Simulation summary

| Crystal | Symmetry | Method | B_0 [GPa] |
|---|---|---|---|
| CsIBr₆ | R-3m | SevenNet-l3i5 (machine-learned potential) | 7 |
| WZnAl₂ | I-4m2 | PET-OMat-S (machine-learned potential) | 143 |
| Hf₃TiC₄ | Pm-3m | GGA-PBEsol | 249 |
| MgHfO₃ | R-3 | PET-OMat-S (machine-learned potential) | 144 |
| MoRu₇ | Fmm2 | PET-MAD-S 1.6 (machine-learned potential) | 249 |
| In3Al2P2Sb3 | R3m | GGA-PBEsol | 55 |
| In3GaAl3As7 | R3m | PET-MAD-S 1.6 (machine-learned potential) | 62 |
| BaGeF₆ | R-3 | HSE | 3 |
| Cd₃Sn₃S₂Se₄ | P-3m1 | PET-OMAD-S (machine-learned potential) | 60 |
| CdAl2SnO6 | P-3m1 | SevenNet-0+D3(BJ) (machine-learned potential) | 109 |
| BaSrPdO₂Se | I4/mmm | HSE | 73 |
| Mg₂SSe | R-3m | PET-OMAD-S (machine-learned potential) | 72 |
| CdIn₂SnO₆ | R-3 | PET-MAD-S 1.6 (machine-learned potential) | 142 |
| ZrTeH₂ | R3m | MACE-MPA-0 (machine-learned potential) | 88 |
| InScAlN3 | C2/m | MACE-MPA-0 (machine-learned potential) | 197 |
| TaRhCu2 | I-4m2 | MACE-MPA-0 (machine-learned potential) | 206 |